| formula | symmetry | case | method | remark | result |
|---|---|---|---|---|---|
| tetragonal PbCu$_{2}$O$_{4}$ | I4$_{1}$/a | temperature: 300, grain: 50 | Boltzmann equation in PET-OMat, on a structure that the potential relaxed and DFT didn't | - | direction-averaged κ$_{L}$ for 50 nm grains at 300 K from the phonon BTE with an MLIP 2.19 W/m-K |
| tetragonal perovskite BaTiO$_{3}$ | - | - | DFT-r2SCAN | - | net magnetization 0.00 μB per atom |
| tetragonal TaAu$_{2}$ | I4/mmm | (103) surface plane | r²SCAN+rVV10 | perhaps lowered by a distortion | surface energy σ 1.61 J/m2 |
| rhombohedral AgScTe$_{2}$ | R3m | temperature: 900, bands: hse06, carriers: electrons, doping: 19 | r²SCAN's bands fitted to HSE06's (with spin-orbit coupling) | - | SOC-included HSE06 gap of the input bands 0.70 eV |